DFT results

Calculations on the reaction AlH(CH3)2* → AlH(CH3)* + CH3* on Al-terminated θ-CuAl2(001) precovered with 2.2 dmap per nm² (1.83 nm² cell, dmap: 1-dimethylamino-2-propoxide) with RPBE//rev-vdW-DF2 (remark: this method puts whole depositions too far uphill; the layer rearranges into a higher form than its reference, and a lower one may exist; the surface itself rearranges) yield a reaction energy (each species adsorbed separately) of 0.01 eV. With r2SCAN+rVV10//rev-vdW-DF2, we obtain for CH3C(CH)NH2* → CH3C(C)NH2* + H* on Pt(111) (remark: not checked against measurements) a reaction energy (each species adsorbed separately) of -0.40 eV.